Ca₆FeN₅ (space group Pnma, #62) by DFT (r2SCAN) → formation enthalpy -0.95 eV per atom